Compound	Space group	Case	Method	Remark	Result
chlorine-passivated Si0.5Ge0.5(100)-2×1 surface (one Cl on each dimer atom)	-	C atom (in CH3; bonded to 3 H, and to Ge of the surface) of reacted GaMe3 (split into C2H6ClGa (with Cl from the slab, on Cl) and CH3 (on Ge)), surface coverage 0.82 nm⁻²	r2SCAN on r2SCAN+rVV10 geometries	one random arrangement of the alloy; other products may be lower	Bader effective charge of carbon in the ground state -0.39 e; QTAIM charge of C in the presence of the core hole, including the hole's charge -1.23 e; ΔN_Bader of the adsorbate (core-hole state minus ground state, overestimates charge transfer) 0.47
isolated slab with 8 metal-atom layers built from bulk ferroelectric Pca21 Hf0.5Zr0.5O2 in the (101) orientation	-	P ∥ c, alternating Hf/Zr planes, 3 NH3(ads)/37 Å² on each face	r2SCAN+rVV10	not checked against measurements; it may have no barrier to the lower form; only metastable	average Bader charge on O atoms bonded to 3 cations at the positively polarized surface -1.31 e; average cation–OH bond length for 2-fold coordinated OH on the positive polar surface 2.19 angstrom; average QTAIM charge of OH with 2 cation neighbors at the surface with positive polarization charge -0.73 e
4H-carborundum	-	B incorporated on the Si sublattice paired with Mg incorporated on the Si sublattice, 4H polytype, charge -1, spin 1, on the quasi-cubic site of Si and the quasi-cubic site of Si, about C1 symmetry, nucleus: B with 4 C at 1.67 to 1.78 Å, part of the defect, 1.67 Å from the atom with the most spin	r2SCAN on HSE06 geometries	the ground state is unsure	integrated spin magnetization in the atom's Voronoi volume -0.005 electrons
2H-MoTe2 (P63/mmc) with Br on 1.56% of the Te sites (4.1×10²⁰ cm⁻³)	-	bulk layered crystal, periodic array of neutral dopants, at the undoped r2SCAN+rVV10 lattice, site symmetry 3m, no spin-orbit coupling	TASK on r2SCAN+rVV10 geometries	not checked against measurements; another form is close in energy, and other methods may prefer it; the sampled k-points may miss some valleys	Fermi energy above the conduction band edge for jellium doping of the pure host to the same electron density 0.062 eV
the aqueous cleavage of the Ge-O bond of Ge(GeH3)(OH)2-OGeH3 (a cluster model of germanium's native oxide) by HCl	-	3 further explicit waters, etchant at 1 mol/L, its parts already together, associative path	PBE0-D3(BJ)/SMD//B3LYP-D4	this method missed its lab check; the change with temperature is unreliable	log10 of the Eyring rate constant per bond (s⁻¹) at 80 °C and 1 M preassociated etchant 8.3
SiH3N(CH3)2 adsorbed on Si-terminated tetragonal WSi2(112) precovered with 4.8 CH3 per nm²	-	surface cell area 1.24 nm²	rev-vdW-DF2	this method missed its lab check on clean surfaces; it binds differently on the clean surface	adsorption energy penalty vs. the clean surface (positive = weaker binding) 1.01 eV
MgZn3Se4	P-43m	Cr on Zn's site, an ordered alloy	r2SCAN with HSE06 band edges	this method missed its lab check on levels	0–0 transition energy for electron capture starting from charge state +1 1.72 eV; relaxation energy for electron capture in charge state +1 0.34 eV; mean phonon energy of the q → q − 1 electron-capture transition with q = +1 24 meV; lower limit of the Huang-Rhys parameter for electron capture at q = +1 13.9; classical electron capture barrier for charge state +1 1.43 eV; spectral width of the emission at T = 300 K (e⁻ capture, initial q = +1) 0.32 eV
the reaction TiCpCl3* → TiCpCl2* + Cl* on Al-terminated Al3Ti(110) precovered with 17.1 H per nm²	-	1.4 nm² cell	RPBE//rev-vdW-DF2	the layer rearranges into a higher form than its reference, and a lower one may exist; the search may have missed a lower arrangement of the layer; it binds differently on the clean surface	ΔETS relative to the clean surface (gas-phase reference for both) -0.11 eV
shorted metal-ferroelectric-metal structure of Pca2_1 Hf0.5Zr0.5O2(001) with Mo(110) as top and bottom electrodes	-	8 cation planes thick, ordered alloy, bcc Mo strained to fit the film, abrupt single-domain model, polarization counted from cubic fluorite, with Mg in place of all the outermost cations and 1 O removed for each outermost cation at its top interface, at the top electrode	PBEsol with a finer k-mesh on r2SCAN+rVV10 geometries	the same calculation in r2SCAN+rVV10 missed its lab check; includes any change in the interface's bonding	ferroelectric modulation of the electron barrier height (polarisation away from minus towards the electrode) 0.17 eV
amorphous SiO2 with one OH group to six Si (modelled as Si36O75H6)	-	one Cl2 molecule	r2SCAN on r2SCAN+rVV10 geometries	not checked against measurements; the glass is a bond-switching model; in some cells a lower path may be missing, or counted from a lower form of the glass	permeation energy barrier ΔE_perm (top of the easiest pathway through the glass, with the free gas as zero), median value for 5 cells 1.68 eV; activation energy for diffusion, from the most stable site to the top of the easiest path through the glass (median of 5 cells) 1.89 eV
an Al vacancy with added H near the interface of amorphous Al2O3 on amorphous InGaZnO4	-	1.8 Å into the amorphous Al2O3 from interface 1	DFT-r2SCAN	one site in one model; the passivant doesn't stay bonded at the defect; its depth differs with its charge; not checked against measurements	binding energy of H relative to a free H atom (positive if bound), charge state 0 before and after binding 5.55 eV; energy required to remove the H atom to a free atom, with the Fermi level at the VBM of amorphous InGaZnO4 5.55 eV
amorphous gallium-zinc oxide (5:1 Ga:Zn)	-	O atom (neighbours Ga at 1.84 Å (which has 4 O), Ga at 1.98 Å (4 O), Ga at 2.12 Å (5 O), Ga at 2.25 Å (5 O); 2.4 Å from the defect) at an O vacancy holding two H (charge 0; as two H on metals; the missing O was bonded to 3 Ga; nearest metals Ga at 1.7 Å, Ga at 1.9 Å, Ga at 2.1 Å, Zn at 2.9 Å and Ga at 3.0 Å)	DFT-r2SCAN	not checked against measurements; a learned potential made the glass; with the core hole its sign may differ	O 1s XPS binding energy shift (initial-state approximation) referenced to the mean of all O sites in the defect-free film -0.48 eV; initial-state ΔBE(O 1s) vs. the same atom without the defect -0.48 eV